DFT results

An O atom (bonded to 1 Ga and 2 Zn; 3.72 Å from the defect) at an O vacancy holding one H (charge -1; as H on metal; the missing O was bonded to 3 In and 1 Ga; nearest metals Zn at 1.4 Å, In at 1.8 Å, In at 2.3 Å, Ga at 3.0 Å and Ga at 3.5 Å) in reduced-density amorphous InGaZnO4 (ρ = 5.53 g cm⁻³) was studied in LAK on r2SCAN geometries (remark: such values missed their lab check; a learned potential made the glass; metals trap two of the electrons, and in HSE06 such forms are almost never as stable as charge +1; includes a lasting rearrangement of the glass), where its quadrupole coupling C_Q of ¹⁷O equals 5.03 MHz.
An O atom (bonded to 1 In and 3 Zn at 1.89 to 2.30 Å) in amorphous In-Ga-Zn oxide (In:Ga:Zn = 3:1:2) (defect-free, quenched sample 2) was studied in HSE06 on r2SCAN geometries (remark: such values missed their lab check; a learned potential made the glass), where its quadrupole coupling C_Q of ¹⁷O equals 2.09 MHz.
Within HSE06 on r2SCAN geometries, an O atom (bonded to 2 In and 2 Zn; to 3 In and 1 Zn without the defect; 2.17 Å from the defect) at an O vacancy holding one H (charge -1; as H on metal; the missing O was bonded to 3 In and 1 Zn; nearest metals In at 1.7 Å, Zn at 2.0 Å, Zn at 2.2 Å, Zn at 2.7 Å and Zn at 3.0 Å) in amorphous In-Zn mixed oxide with a molar In-to-Zn ratio of 1:3 (remark: such values missed their lab check; a learned potential made the glass; it may ionize in a larger cell; metals trap two of the electrons, and in HSE06 such forms are almost never as stable as charge +1) is found to have a quadrupole coupling C_Q of ¹⁷O of 3.94 MHz.
Within HSE06 on r2SCAN geometries, an O atom (bonded to 3 Ga; 2.38 Å from the defect) at interstitial H (charge -1; as a hydroxyl; nearest metals Ga at 2.4 Å, Ga at 2.4 Å, Ga at 2.8 Å, Ga at 3.0 Å and Ga at 3.3 Å) in amorphous form of Ga2O3 (remark: such values missed their lab check; a learned potential made the glass; metals trap two of the electrons, and in HSE06 such forms are almost never as stable as charge +1; includes a lasting rearrangement of the glass) is found to have a quadrupole coupling C_Q of ¹⁷O of 5.69 MHz.
Within LAK on r2SCAN geometries, an O atom (bonded to 3 In and 1 Zn; to 2 In and 1 Zn without the defect; 3.59 Å from the defect) at an O vacancy (charge 0; the missing O was bonded to 3 In and 1 Zn; nearest metals In at 2.0 Å, In at 2.4 Å, Zn at 2.6 Å, In at 2.8 Å and Zn at 3.4 Å) in amorphous In-Zn mixed oxide with a molar In-to-Zn ratio of 1:1 (remark: such values missed their lab check; a learned potential made the glass) is found to have a quadrupole coupling C_Q of ¹⁷O of 3.20 MHz.
An O atom (bonded to 3 In; 2.76 Å from the defect) at an O vacancy holding one H (charge -1; as H on metal; the missing O was bonded to 3 In and 1 Ga; nearest metals In at 2.2 Å, In at 2.2 Å, Ga at 2.6 Å, In at 2.9 Å and In at 3.0 Å) in a-In–Ga–Zn–O with cation ratio In:Ga:Zn = 4:1:1 was studied in DFT (r2SCAN) (remark: such values missed their lab check; a learned potential made the glass; metals trap two of the electrons, and in HSE06 such forms are almost never as stable as charge +1; includes a lasting rearrangement of the glass), where its quadrupole coupling C_Q of ¹⁷O equals 3.85 MHz and its field-gradient asymmetry η equals 0.66.
An O atom (bonded to 1 In, 1 Ga and 2 Zn; 3.42 Å from the defect) at an O vacancy holding one H (charge -1; as H on metal; the missing O was bonded to 1 In, 2 Ga and 1 Zn; nearest metals Ga at 1.8 Å, In at 2.0 Å, In at 2.2 Å, Zn at 2.5 Å and In at 3.2 Å) in a-In–Ga–Zn–O with cation ratio In:Ga:Zn = 1:2:1 was studied in LAK on r2SCAN geometries (remark: such values missed their lab check; a learned potential made the glass; the structure isn't a minimum in HSE06; metals trap two of the electrons, and in HSE06 such forms are almost never as stable as charge +1), where its quadrupole coupling C_Q of ¹⁷O equals 1.28 MHz.
Within HSE06 on r2SCAN geometries, an O atom (bonded to 1 In, 1 Ga and 2 Zn; 2.68 Å from the defect) at an O vacancy holding one H (charge -1; as H on metal; the missing O was bonded to 1 In and 2 Zn; nearest metals Zn at 1.6 Å, Zn at 1.9 Å, In at 2.0 Å, Zn at 3.0 Å and Zn at 3.1 Å) in a-In–Ga–Zn–O with cation ratio In:Ga:Zn = 1:1:2 (remark: such values missed their lab check; a learned potential made the glass; it may ionize in a larger cell; metals trap two of the electrons, and in HSE06 such forms are almost never as stable as charge +1) is found to have a quadrupole coupling C_Q of ¹⁷O of 2.32 MHz.